{"compound": "Ir2 Ni6 Pd1 Ru3", "space_group": "Pmm2, #25", "method": "r²SCAN", "density of states within about 0.4 eV of the Fermi energy [states/eV per atom]": 1.468}
{"compound": "Lu1 Mn6 Se8", "space_group": "Fm-3m, #225", "method": "HSE", "remark": "not the ground state", "density of states within about 0.4 eV of the Fermi energy [states/eV per atom]": 0.145, "spin polarisation of the electronic states near the Fermi level [%]": 99.58, "largest atomic spin magnetic moment [μB]": 4.567}
{"compound": "C1 N1 Nb1 Zr1", "space_group": "P4/mmm, #123", "method": "r²SCAN", "density of states within about 0.4 eV of the Fermi energy [states/eV per atom]": 0.351}
{"compound": "MnPbSb2O8", "space_group": "Cmmm", "method": "HSE", "density of states within about 0.4 eV of the Fermi energy [states/eV per atom]": 0.055, "spin polarisation of the electronic states near the Fermi level [%]": -36.18, "largest atomic spin magnetic moment [μB]": 3.465}
{"compound": "Al5 Co2 Ni1 Pd2", "space_group": "P-1, #2", "method": "HSE", "density of states within about 0.4 eV of the Fermi energy [states/eV per atom]": 0.375}
{"compound": "Al1 As4 Ga5 N2", "space_group": "Cm, #8", "system": "uniaxial strain ε = -1.5% along [001]", "method": "r²SCAN", "remark": "doubtful: the average over energy may be far from the value at the Fermi level itself, and can even change the other way", "density of states within about 0.4 eV of the Fermi energy [states/eV per atom]": 0.025}
{"compound": "Hf4 Se3 Ta4 Te1", "space_group": "I4mm, #107", "method": "r2SCAN+rVV10+SOC", "density of states within about 0.4 eV of the Fermi energy [states/eV per atom]": 0.553}
{"compound": "In3 Ni1 Sc4", "space_group": "P4/mmm, #123", "system": "AFM, alternating (110) planes", "method": "GGA-PBEsol", "density of states within about 0.4 eV of the Fermi energy [states/eV per atom]": 0.776, "largest atomic spin magnetic moment [μB]": 0.000, "total energy relative to the FM-initialised calculation [meV per Ni atom]": 1.17}